First-principles data

compound, space group, case, functional, remark, result
cubic BAs, -, "Co in an interstitial position (Coᵢ), charge +1, 2 unpaired electrons", r²SCAN, -, on-site force constant of Co (in any direction) 9.0 eV/Å²
zinc-blende GeSi, F-43m, "Co on Ge's site, ordered model, neutral, 1 unpaired electron", HSE, "rough, as its electronic state depends on the k-points", on-site force constant of Co (softest direction) 9.7 eV/Å²; on-site force constant of Co (intermediate direction) 9.7 eV/Å²; on-site force constant of Co (stiffest direction) 12.5 eV/Å²